Simulation summary

When a Ga atom (bonded to 4 O; 3.55 Å from the defect) at interstitial H (charge +1; as a hydroxyl; nearest metals Ga at 2.3 Å, In at 2.6 Å, Ga at 2.7 Å, In at 2.9 Å and In at 2.9 Å) in amorphous oxide of In and Ga in the atomic ratio 1:5 is calculated with HSE06 on r²SCAN geometries (remark: such values missed their lab check; a learned potential made the glass), the C_Q (e²qQ/h) of ⁷¹Ga is 33.7 MHz.
We ran LAK on r²SCAN geometries on a Ga atom (bonded to 4 O; 3.89 Å from the defect) at interstitial H (charge +1; as a hydroxyl; nearest metals Zn at 2.5 Å, Ga at 2.6 Å, In at 2.6 Å, In at 2.7 Å and In at 2.7 Å) in amorphous In-Ga-Zn oxide (In:Ga:Zn = 2:3:1) (remark: such values missed their lab check; a learned potential made the glass; the sign means little, as η is near 1) and found that its C_Q (e²qQ/h) of ⁷¹Ga is 17.9 MHz.
We ran DFT (r2SCAN) on a Ga atom (bonded to 4 O; 3.84 Å from the defect) at an O vacancy holding two H (charge +2; as one H on metal and a hydroxyl; the missing O was bonded to 1 In, 1 Ga and 1 Zn; nearest metals Ga at 2.0 Å, In at 2.2 Å, Zn at 2.2 Å, Ga at 3.2 Å and Ga at 3.8 Å) in amorphous multicomponent oxide with In, Ga and Zn cations in a mole ratio of 1:4:1 (remark: such values missed their lab check; a learned potential made the glass) and found that its C_Q (e²qQ/h) of ⁷¹Ga is 9.8 MHz and its EFG asymmetry parameter η is 0.55.
When a Ga atom (bonded to 4 O; 3.83 Å from the defect) at interstitial H (charge -1; as H on metal; nearest metals In at 1.8 Å, In at 2.7 Å, Zn at 2.8 Å, Zn at 2.9 Å and Zn at 3.5 Å) in amorphous multicomponent oxide with In, Ga and Zn cations in a mole ratio of 2:1:1 is calculated with HSE06 on r²SCAN geometries (remark: such values missed their lab check; a learned potential made the glass; usually not the lowest form at this charge; the sign means little, as η is near 1), the C_Q (e²qQ/h) of ⁷¹Ga is 17.3 MHz.
We ran HSE06 on r²SCAN geometries on a Ga atom (bonded to 4 O at 1.83 to 1.85 Å) in amorphous Ga-Zn oxide (Ga:Zn = 1:1) (defect-free, quenched sample 8) (remark: such values missed their lab check; a learned potential made the glass) and found that its C_Q (e²qQ/h) of ⁷¹Ga is -8.4 MHz.
When a Ga atom (bonded to 5 O; to 4 O without the defect; 2.90 Å from the defect) at interstitial H (charge -1; as a hydroxyl; nearest metals Zn at 2.2 Å, Ga at 2.6 Å, Ga at 2.7 Å, Ga at 2.8 Å and Ga at 2.9 Å) in amorphous Ga-Zn oxide (Ga:Zn = 5:1) is calculated with HSE06 on r²SCAN geometries (remark: such values missed their lab check; a learned potential made the glass; metals trap two of the electrons; includes a lasting rearrangement of the glass; the sign means little, as η is near 1), the C_Q (e²qQ/h) of ⁷¹Ga is 13.2 MHz.
When a Ga atom (bonded to 4 O; 3.14 Å from the defect) at an O vacancy (charge 0; the missing O was bonded to 3 Ga; nearest metals Ga at 1.5 Å, Ga at 1.9 Å, Ga at 2.2 Å, Ga at 3.1 Å and Zn at 3.4 Å) in amorphous oxide of Ga and Zn in the atomic ratio 2:1 is calculated with HSE06 on r²SCAN geometries (remark: such values missed their lab check; a learned potential made the glass; includes a lasting rearrangement of the glass), the C_Q (e²qQ/h) of ⁷¹Ga is -9.3 MHz.
When a Ga atom (bonded to 5 O at 1.85 to 2.04 Å) in amorphous In-Ga-Zn oxide (In:Ga:Zn = 1:2:1) (defect-free, quenched sample 8) is calculated with DFT (r2SCAN) (remark: such values missed their lab check; a learned potential made the glass), the C_Q (e²qQ/h) of ⁷¹Ga is 12.9 MHz and the EFG asymmetry parameter η is 0.25.
We ran HSE06 on r²SCAN geometries on a Ga atom (neighbours O at 1.83, 1.85 and 1.86 Å; H at 1.64 Å; nearest metal In at 3.17 Å; 1.64 Å from the defect) at an O vacancy holding one H (charge -1; as H on metal; the missing O was bonded to 1 In and 2 Ga; nearest metals Ga at 1.7 Å, In at 2.0 Å, Ga at 3.0 Å, Ga at 3.5 Å and Ga at 3.5 Å) in amorphous oxide of In and Ga in the atomic ratio 1:1 (remark: such values missed their lab check; a learned potential made the glass; it may ionize in a larger cell; metals trap two of the electrons, and in HSE06 such forms are almost never as stable as charge +1; includes a lasting rearrangement of the glass) and found that its C_Q (e²qQ/h) of ⁷¹Ga is 14.4 MHz and its EFG asymmetry parameter η is 0.49.
We ran HSE06 on r²SCAN geometries on a Ga atom (bonded to 6 O; 3.46 Å from the defect) at an O vacancy holding one H (charge -1; as H on metal; the missing O was bonded to 3 Ga; nearest metals Ga at 1.5 Å, Ga at 1.7 Å, Ga at 2.0 Å, Ga at 3.1 Å and Ga at 3.3 Å) in amorphous Ga2O3 (remark: such values missed their lab check; a learned potential made the glass; metals trap two of the electrons) and found that its C_Q (e²qQ/h) of ⁷¹Ga is -13.3 MHz.
We ran DFT (r2SCAN) on a Ga atom (bonded to 4 O; to 5 O without the defect; 3.50 Å from the defect) at an O vacancy (charge +2; the missing O was bonded to 2 In and 1 Zn; nearest metals Zn at 2.4 Å, Zn at 2.6 Å, In at 2.7 Å, In at 3.0 Å and In at 3.1 Å) in amorphous multicomponent oxide with In, Ga and Zn cations in a mole ratio of 2:1:3 (remark: such values missed their lab check; a learned potential made the glass) and found that its C_Q (e²qQ/h) of ⁷¹Ga is -13.6 MHz and its EFG asymmetry parameter η is 0.11.
When a Ga atom (bonded to 4 O; 3.83 Å from the defect) at an O vacancy holding one H (charge -1; as H on metal; the missing O was bonded to 1 In and 2 Ga; nearest metals Ga at 1.5 Å, In at 1.6 Å, Ga at 2.3 Å, Ga at 3.3 Å and In at 3.4 Å) in amorphous oxide of In and Ga in the atomic ratio 1:2 is calculated with LAK on r²SCAN geometries (remark: such values missed their lab check; a learned potential made the glass; metals trap two of the electrons, and in HSE06 such forms are almost never as stable as charge +1), the C_Q (e²qQ/h) of ⁷¹Ga is 10.4 MHz.